DFT results

formula & symmetry & system & method & result \\
\hline
TiNbW2N4 & Amm2 & neutral N self-interstitial (N_i), 24-atom host supercell & MS-PBEl & near-Fermi-level density of states (DOS, window half-width ≈ 0.4 eV) 0.227 states/eV per atom \\
Pt3Sn4 & C2/m & - & PET-OMat-S (machine-learned potential) & atomic volume 21.5 Å³/atom \\